First-principles data

compound  space group  case  theory  remark  result
gas-phase ligand exchange SiH3N(CH3)2 + AlH3 → SiH4 + AlH2(N(CH3)2)  -  -  transition-state theory with Eckart tunneling on r²SCAN-D4//ωB97X-D3(BJ)  not checked against measurements; overstated, as the saddle lies below the reactants  common logarithm of the high-pressure limiting rate coefficient in cm³ molecule⁻¹ s⁻¹ at 100 °C -9.3; common logarithm of the high-pressure limiting rate coefficient in cm³ molecule⁻¹ s⁻¹ at 200 °C -9.4; common logarithm of the high-pressure limiting rate coefficient in cm³ molecule⁻¹ s⁻¹ at 300 °C -9.8; common logarithm of the high-pressure limiting rate coefficient in cm³ molecule⁻¹ s⁻¹ at 400 °C -10.3
gas-phase reaction Hf(CH3)2Cp2 + B(OH)(OSiH3)2 → Hf(OB(OSiH3)2)(CH3)Cp2 + CH4  -  second reactant: a molecular model of boron's hydroxyl; surface modeled: silica  ωB97M-V//ωB97X-D3(BJ)  not checked against measurements  Δ_rH(298 K) -184.4 kJ mol⁻¹; ΔG_r at 1 bar and 100 °C -162.4 kJ mol⁻¹; ΔG_r at 1 bar and 200 °C -155.6 kJ mol⁻¹; ΔG_r at 1 bar and 300 °C -148.5 kJ mol⁻¹; ΔG_r at 1 bar and 400 °C -141.2 kJ mol⁻¹
α-Al2O3  R-3c  Cu on Al's site, charge 0, spin 1, about C3 symmetry, nucleus: O with 4 Al at 1.85 to 1.98 Å, 4.18 Å from the atom with the most spin, mean of 3 alike  HSE06 hybrid DFT  -  ¹⁷O HFC principal value A_ii (lowest in magnitude) -0.77 MHz; oxygen-17 hyperfine interaction tensor eigenvalue with the middle absolute value -0.86 MHz; largest-magnitude principal value of the ¹⁷O hyperfine tensor -3.24 MHz; core-polarisation term of the isotropic ¹⁷O HFCC 0.57 MHz
wet-etch reaction in which aqueous HF2⁻ breaks the Ge-Ge bond of germanium modeled as a Ge(GeH3)(OH)2-GeH3 cluster  -  1 M etchant, 3 more waters treated explicitly, associative channel  ωB97M-V/C-PCM//B3LYP-D4  this method missed its lab check  ΔG of the reactant complex vs. separated reactants (25 °C) 14.4 kJ mol⁻¹; Gibbs free energy change at 25 °C from the separated reactants to transition state 1 (Ge-F bond-forming step) 49.7 kJ mol⁻¹; Gibbs free energy of the intermediate (adduct) relative to the separated reactants at 25 °C 37.9 kJ mol⁻¹; Gibbs energy ΔG of the second TS (germanium–germanium bond cleavage and hydrogen transfer) relative to the separate reactants at 25 °C 128.5 kJ mol⁻¹; Gibbs free energy of the product complex relative to the separated reactants at 25 °C 4.3 kJ mol⁻¹
hydroxylated α-cristobalite SiO2(101) (single silanols, 4.9 OH/nm²)  -  C atom (in C10H10ClHf; bonded to H, 2 C and Hf; one of 10 alike) of the adsorbed product of the step O-H* + HfCp2Cl2 → O-Hf(C5H5)2Cl* + HCl, θ = 0.61 nm⁻²  PBEsol ΔSCF on r²SCAN+rVV10 geometries  its lab check passed, but had no case like this; the product may have lower forms  C 1s core ionization energy (relative to the vacuum level of the surface with no adsorbate, calibrated using one experimental peak) 290.62 eV
Si-O bond breaking by HF2⁻(aq) in SiO2 modeled as a Si(OSiH3)2F-OSiH3 cluster  -  3 additional explicit water molecules, 1 M etchant, associative pathway, not the lowest path found  LC-ωPBE-D3(BJ)/SMD//B3LYP-D4  this method missed its lab check  Gibbs free energy of activation ΔG‡ at 25 °C for the greatest climb from the reactants or any previously reached minimum 48.7 kJ mol⁻¹
wurtzite Zn0.67Mg0.33O with Li on 4.17% of the cation sites and compensating vacancies on 2.08% of the O sites  -  stress-free, one quasi-random Zn30Mg16Li2O47 cell  r²SCAN+rVV10  -  mean Z* of O normal to the c axis -1.95 e; average Born effective charge of O, ∥ c -2.01 e
amorphous InGaZnO_x (In/Ga/Zn molar ratio 1/3/2)  -  O atom (bonded to 2 Ga and 1 Zn; 2.57 Å from the defect) at an O vacancy holding one H (charge +1; as H on metal; the missing O was bonded to 3 Ga; nearest metals Ga at 1.7 Å, Ga at 1.9 Å, Ga at 2.0 Å, Zn at 3.5 Å and Zn at 3.5 Å)  r2SCAN meta-GGA  such values missed their lab check; a learned potential made the glass  C_Q (e²qQ/h) of ¹⁷O 4.91 MHz; quadrupolar asymmetry parameter η_Q 0.52
the gas-phase silylation ZrCl4 + SiH4 → Zr(SiH3)Cl3 + HCl  -  -  transition-state theory with Eckart tunneling on CCSD(T)//ωB97X-D3(BJ)  not checked against measurements; its basis overbinds saddles with such heavy atoms, so the barrier is probably too low  common logarithm of the high-pressure limiting rate coefficient in cm³ molecule⁻¹ s⁻¹ at 100 °C -40.7; common logarithm of the high-pressure limiting rate coefficient in cm³ molecule⁻¹ s⁻¹ at 200 °C -34.6; common logarithm of the high-pressure limiting rate coefficient in cm³ molecule⁻¹ s⁻¹ at 300 °C -30.6; common logarithm of the high-pressure limiting rate coefficient in cm³ molecule⁻¹ s⁻¹ at 400 °C -27.8
bare W(110) versus amorphous Si3N4 with 4.3 NH2 and 4.3 NH per nm²  -  initial uptake of MoO2Cl2 after the inhibitor dichlorodimethylsilane (100 Pa; a full layer wherever it stays), gas-phase precursor at a pressure of 10 Pa  transition-state theory on optB88-vdW//r²SCAN+rVV10 (no better than guessing on published processes)  r2SCAN+rVV10 missed its lab check on sticking probabilities; first steps on ideal surfaces, not a film's selectivity; one patch of a glass that a learned potential made; the slab has a lower form; this approach missed its lab check on selectivity; uptake on W(110) may be too high  decadic logarithm of the uptake rate ratio r(W(110))/r(Si3N4) at 250 °C 10.4; decadic logarithm of the uptake rate ratio r(W(110))/r(Si3N4) at 400 °C 9.4; decadic logarithm of the uptake rate ratio r(W(110))/r(Si3N4) at 550 °C 8.6
NiAl intermetallic  Pm-3m, cubic  [001](110) slip, ε_∥ = +2% (biaxial, in-plane, tension positive)  RPBE on r²SCAN geometries  not checked against measurements  unstable SFE with out-of-plane relaxation only 1175 mJ/m²
baddeleyite-type (P21/c) HfO2 with Sn substituting 3.12% of the cations and uncompensated vacancies on 1.56% of the O sites  -  no applied stress, one SQS realization with cell contents Hf31SnO63  HSE06 on r²SCAN+rVV10 geometries  not checked against measurements  calculated band gap (counting any defect levels) 3.75 eV
titanium nitride TiN  Fm-3m, cubic  step running along the [011] direction on the (100) facet, single-layer height, without reconstruction  DFT (PBEsol)  not checked against measurements; not resolved from the numerical error  step-step interaction coefficient A (energy per unit length A/w², terrace width w) 952 meV Å
CH3CH* → CH2CH* + H* step on the Si-terminated IrSi(011) slab (axes b < a < c)  -  -  harmonic transition-state theory on r²SCAN+rVV10//rev-vdW-DF2  the same calculation in rev-vdW-DF2 missed its lab check on barriers  log₁₀ of the forward rate constant k_f (s⁻¹) at 200 °C 2.1; log₁₀ of the forward rate constant k_f (s⁻¹) at 300 °C 4.0; log₁₀ of the forward rate constant k_f (s⁻¹) at 400 °C 5.4; common logarithm of the rate constant of the back reaction in s⁻¹ per site, at 300 °C and unit coverages 3.1
heavily F-doped In2O3 (Ia-3) with 2.08% substitution on the O sublattice (9.5×10²⁰ cm⁻³)  -  neutral dopants arranged periodically, fixed undoped r2SCAN cell, without spin-orbit interaction  TASK on r²SCAN geometries  not checked against measurements  cell volume times rms matrix element of the dopant potential between conduction states separated by 0.62 Å⁻¹ and lying 1.21 eV from the band edge 26 eV Å³
reaction Ta((CH3)3CN)(NH3)* → Ta((CH3)3CN)(NH2)* + H* on N-terminated ε-TaN(10-11)  -  -  optB88-vdW//rev-vdW-DF2  the same calculation in rev-vdW-DF2 missed its lab check  barrier height from the adsorbed reactant to the transition state 0.61 eV
SiHI adsorbed on Si-terminated ZrSi2(021) (axes c < a < b)  -  -  RPBE//rev-vdW-DF2  the same calculation in rev-vdW-DF2 missed its lab check  reaction energy to form it from the gases SiH4, HI and H2 -1.12 eV
the gas-phase dissociative ionization e⁻ + SnMe2(OMe) → SnMe2⁺ + OCH3 + 2 e⁻  -  -  B2GP-PLYP-D3(BJ)//ωB97X-D3(BJ)  not checked against measurements  thermochemical threshold E_th(0 K) 9.90 eV
Hf  P63/mmc  interstitial O, under 1 bar each of H2O and H2, if no compound forms  r2SCAN meta-GGA  this method missed its lab check on heats of solution; beyond the dilute limit, so only a formal value  log10 of the equilibrium concentration of dissolved O in atoms per host atom at 100 °C 47.9; log10 of the equilibrium concentration of dissolved O in atoms per host atom at 400 °C 25.7; log10 of the equilibrium concentration of dissolved O in atoms per host atom at 800 °C 15.5
the reaction Ti(N(CH3)2)2Cl2* → Ti(N(CH3)2)Cl2* + N(CH3)2* on Si-terminated C54-TiSi2(111) precovered with 17.6 Si per nm²  -  1.36 nm² cell  RPBE//rev-vdW-DF2  the surface itself rearranges; the layer rearranges into a lower form than its reference; the layer has a lower arrangement that the search missed; the saddle has no imaginary mode on a rigid slab; counts from the reactant's rearranged layer; the search may have missed a lower arrangement of the layer; DFT didn't follow the whole path  activation energy of the reverse reaction from the separately adsorbed products 1.18 eV
amorphous In-Zn-O with In:Zn = 1:3  -  O atom (neighbours In at 2.08 Å (which has 5 O), Zn at 2.12 Å (5 O), Zn at 2.15 Å (4 O), In at 2.21 Å (5 O); 2.87 Å from the defect) at an O vacancy (charge +2; the missing O was bonded to 2 In and 2 Zn; nearest metals In at 1.6 Å, Zn at 2.8 Å, In at 2.8 Å, Zn at 3.2 Å and Zn at 3.2 Å)  r²SCAN ΔSCF  not checked against measurements; a learned potential made the glass; includes a lasting rearrangement of the glass; without the cell's charged background, about 0.2 eV higher per unit of positive charge  ΔBE(O 1s) relative to the O mean in the defect-free film 0.26 eV
HCl-covered GaN(10-10) (4.1 HCl/nm², initially bare)  -  in-plane supercell area: 0.99 nm2  r²SCAN+rVV10  from a provisional projection  mean ICOHP of the intact N–Ga back bonds before modification, for surface N bonded to 1 H of the added atoms -7.05 eV; bond-averaged ICOHP for intact back bonds from surface N with 1 added H to neighboring Ga, after modification -5.62 eV
the gas-phase ion-pair formation e⁻ + Mo(O)Et → MoEt⁺ (rearranged) + O⁻ + e⁻  -  -  r²SCAN-D4//ωB97X-D3(BJ)  not checked against measurements  thermochemical threshold E_th(0 K) 11.44 eV
amorphous In-Zn oxide (In:Zn = 1:1)  -  Zn atom (bonded to 4 O; 2.49 Å from the defect) at interstitial H (charge -1; as a hydroxyl; nearest metals Zn at 2.4 Å, Zn at 2.5 Å, In at 2.5 Å, In at 2.6 Å and In at 2.7 Å)  HSE06 on r²SCAN geometries  such values missed their lab check; a learned potential made the glass; it may ionize in a larger cell; metals trap two of the electrons, and in HSE06 such forms are almost never as stable as charge +1; includes a lasting rearrangement of the glass  nuclear quadrupole coupling constant C_Q of ⁶⁷Zn 50.6 MHz